DFT results

LAK with a full core hole on r²SCAN geometries gives an O atom (of a hydroxyl; neighbours Ga at 1.85 Å (which has 4 O), Ga at 1.99 Å (5 O); H at 0.982 Å; 0.98 Å from the defect) at interstitial H (charge +1; as a hydroxyl; nearest metals Ga at 2.3 Å, Zn at 2.5 Å, Zn at 2.6 Å, Ga at 2.6 Å and Zn at 2.8 Å) in InGaZnO4 (amorphous, quench rate = 270 K/ps) (1 eV broadening, energy scale calibrated to ZnO's measured peak) (remark: not checked against measurements; a learned potential made the glass; includes a lasting rearrangement of the glass) a peak cross-section of the O K-edge absorption (1st of 3 peaks) of 1.23 Mb, a peak cross-section of the O K-edge absorption (2nd of 3 peaks) of 1.06 Mb and a peak cross-section of the O K-edge absorption (3rd of 3 peaks) of 0.58 Mb.